PBEsol gives Al1 Bi1 In1 Sb1 [Pmm2, No. 25] (remark: without LO-TO splitting) a maximum zone-center phonon frequency (no LO-TO splitting) of 289 cm^-1.